tetragonal Pd₂Rh (I4/mmm); r2SCAN + spin-orbit coupling; magnetocrystalline anisotropy constant: 0.41 MJ/m³; magnetocrystalline anisotropy energy: 0.11 meV per magnetic atom; μ₀H_a: 1.8 T
Fe14GaAl (Cmmm); r2SCAN + spin-orbit coupling; magnetocrystalline anisotropy constant: 0.076 MJ/m³; magnetocrystalline anisotropy energy: 0.0065 meV per magnetic atom; μ₀H_a: 0.087 T; hardness parameter κ: 0.14; theoretical maximum energy product: 146 kJ/m³
MnFeNi14 (P4/mmm); r2SCAN + spin-orbit coupling; magnetocrystalline anisotropy constant: -0.12 MJ/m³; magnetocrystalline anisotropy energy: -0.0079 meV per magnetic atom
monoclinic Fe₂Zr₂Sc₃ (C2/m); r2SCAN + spin-orbit coupling; magnetocrystalline anisotropy constant: 0.15 MJ/m³; magnetocrystalline anisotropy energy: 0.067 meV per magnetic atom
tetragonal CoBa₃O₅ (I4/mcm); r2SCAN + spin-orbit coupling; magnetocrystalline anisotropy constant: 0.38 MJ/m³; magnetocrystalline anisotropy energy: 0.37 meV per magnetic atom
hexagonal MnScSi (P-62m); r2SCAN + spin-orbit coupling; magnetocrystalline anisotropy constant: 0.078 MJ/m³; magnetocrystalline anisotropy energy: 0.024 meV per magnetic atom
orthorhombic NiCo₂Hf₂ (Immm); r2SCAN + spin-orbit coupling; magnetocrystalline anisotropy constant: 0.43 MJ/m³; magnetocrystalline anisotropy energy: 0.10 meV per magnetic atom
monoclinic Cu₅Mn (C2/m); r2SCAN + spin-orbit coupling; magnetocrystalline anisotropy constant: 0.073 MJ/m³; magnetocrystalline anisotropy energy: 0.033 meV per magnetic atom; μ₀H_a: 0.28 T; hardness parameter κ: 0.46; theoretical maximum energy product: 84 kJ/m³
W2MnNi9 (P4/mmm); r2SCAN + spin-orbit coupling; magnetocrystalline anisotropy constant: 0.61 MJ/m³; magnetocrystalline anisotropy energy: 0.26 meV per magnetic atom; μ₀H_a: 2.6 T; hardness parameter κ: 1.49; theoretical maximum energy product: 69 kJ/m³
orthorhombic GaMnMg₂N₄ (Pmn2₁); r2SCAN + spin-orbit coupling; magnetocrystalline anisotropy constant: 0.0026 MJ/m³; magnetocrystalline anisotropy energy: 0.0015 meV per magnetic atom
scheelite-type VGdO₄; r2SCAN + spin-orbit coupling; magnetocrystalline anisotropy constant: -0.035 MJ/m³; magnetocrystalline anisotropy energy: -0.016 meV per magnetic atom
monoclinic PtFeSe₄ (C2/m); r2SCAN + spin-orbit coupling; magnetocrystalline anisotropy constant: 0.77 MJ/m³; magnetocrystalline anisotropy energy: 0.58 meV per magnetic atom
tetragonal MnCrNbTa (P4mm); r2SCAN + spin-orbit coupling; magnetocrystalline anisotropy constant: -0.049 MJ/m³; magnetocrystalline anisotropy energy: -0.018 meV per magnetic atom
orthorhombic ordered Rb₀.₅K₀.₅PtO₂ (Amm2); r2SCAN + spin-orbit coupling; magnetocrystalline anisotropy constant: 0.91 MJ/m³; magnetocrystalline anisotropy energy: 0.94 meV per magnetic atom
cubic AuCu₄Mn (F-43m); r2SCAN + spin-orbit coupling; magnetocrystalline anisotropy constant: -0.20 MJ/m³; magnetocrystalline anisotropy energy: -0.097 meV per magnetic atom
Ni2RuRh2 (P-3m1); r2SCAN + spin-orbit coupling; magnetocrystalline anisotropy constant: -0.15 MJ/m³; magnetocrystalline anisotropy energy: -0.030 meV per magnetic atom
orthorhombic ZnPd₆V₂ (Fmmm); r2SCAN + spin-orbit coupling; magnetocrystalline anisotropy constant: 0.17 MJ/m³; magnetocrystalline anisotropy energy: 0.070 meV per magnetic atom
tetragonal NiFeYP₂ (I-4m2); r2SCAN + spin-orbit coupling; magnetocrystalline anisotropy constant: 0.23 MJ/m³; magnetocrystalline anisotropy energy: 0.10 meV per magnetic atom; μ₀H_a: 1.9 T; hardness parameter κ: 1.79; theoretical maximum energy product: 18 kJ/m³
tetragonal ZnPt₆Ru (P4/mmm); r2SCAN + spin-orbit coupling; magnetocrystalline anisotropy constant: -4.10 MJ/m³; magnetocrystalline anisotropy energy: -3.1 meV per magnetic atom
InVF3 (C2/m); r2SCAN + spin-orbit coupling; magnetocrystalline anisotropy constant: 0.024 MJ/m³
tetragonal Pd₅Fe₄V (P4/mmm); r2SCAN + spin-orbit coupling; magnetocrystalline anisotropy constant: 0.14 MJ/m³; magnetocrystalline anisotropy energy: 0.030 meV per magnetic atom
Fe2CoGe (P4/mmm); r2SCAN + spin-orbit coupling; magnetocrystalline anisotropy constant: 0.35 MJ/m³; magnetocrystalline anisotropy energy: 0.035 meV per magnetic atom; μ₀H_a: 0.50 T; hardness parameter κ: 0.38; theoretical maximum energy product: 494 kJ/m³
Pd2Pt (I4/mmm); r2SCAN + spin-orbit coupling; magnetocrystalline anisotropy constant: 0.51 MJ/m³; magnetocrystalline anisotropy energy: 0.048 meV per magnetic atom
tetragonal Ni₅MnSb (P4/mmm); r2SCAN + spin-orbit coupling; magnetocrystalline anisotropy constant: -0.013 MJ/m³; magnetocrystalline anisotropy energy: -0.0036 meV per magnetic atom